Computed values

Ca2FeRu3Si2P2 (C2) / PBEsol / N(E) within ~0.4 eV of EF 0.529 states/eV per atom / alloy formation enthalpy from the I4mm parent compounds CaFe₂SiP and CaRu₂SiP 14.28 meV/atom
Sc₆GeAs₂Te₃ (P1̄), neutral Te_Sc (next to 1 As, 2 Ge and 3 Te), 36-atom cell, from the pure elements / PBEsol / E_form 3.26 eV
NiTi₂O₅ (Cmcm), neutral V_O (next to 2 Ni and 2 Ti), 48-atom cell / r2SCAN / mean outward NN displacement Δr around the defect 0.050 angstrom / maximum host-atom displacement Δr_max 0.215 angstrom
KAuCl4 (P21/c), neutral Au vacancy (site 2 of 2), 24-atom cell, from the pure elements / PET-OMat-S (machine-learned potential) / E_form 2.41 eV
RhPd₈ (I4/mmm) / r2SCAN / lattice parameter along the a axis 8.265 angstrom / lattice constant c 3.895 angstrom
CuNiSbS₃ (P2₁2₁2₁), (010) facet, 11.1 Å film / r²SCAN+rVV10 / valence band maximum below the vacuum level 5.33 eV
Ti₂Se₃ (R3̄c), (101̄1) facet, 10.3 Å film / optPBE-vdW (remark: doubtful: it includes the strain energy of another functional's geometry) / surface energy per unit area 0.82 J/m²
Ca3Mg2Ag (P4/mmm), neutral Ca vacancy (13-fold site), 24-atom cell, from the pure elements / r2SCAN / E_form 1.03 eV
ordered In₀.₄Ga₀.₂Al₀.₄As (C2), (100) facet, 18.5 Å film / HSE06 / valence band maximum below the vacuum level 4.98 eV
InAsS (P2₁/m), P_As, 1 in 8 / PBEsol / computed energy gap between occupied and unoccupied states 0.000 eV
Ti₃V₂N₄ (C2/m), (001) facet, 18.6 Å film / PET-OMAD-S (machine-learned potential) / surface energy per unit area 2.21 J/m²
Ti₂Te (C2/m), (100) facet, 14.1 Å film / v2-sregTM / N(E) within ~0.2 eV of EF 0.959 states/eV per atom
BaPd₆Ge₄ (P6̄m2), Sn_Ge (9-fold site), 1 in 12 / PBEsol / ΔE_sub 0.14 eV
ordered Li₄Sr₀.₅Ca₀.₅Bi₂ (P2/m) / EV93 / median optical transition energy 2.910 eV
Na4AgCl5 (R-3m) / PET-MAD-S 1.6 (machine-learned potential) / Hill-averaged shear modulus GH 14.58 GPa / Young's modulus E in the Hill approximation 37.87 GPa / polycrystalline Poisson's ratio ν (Hill average) 0.298 / longitudinal sound velocity vl (polycrystalline) 4.215 km/s / transverse sound velocity vt of the polycrystalline aggregate 2.260 km/s / elastic Debye temperature θD 268.5 K
MgInAlSe₄ (I4̄), Si_Al, 1 in 8 / HSE06 (remark: doubtful: it includes the strain energy of another functional's geometry) / ΔE_sub 2.91 eV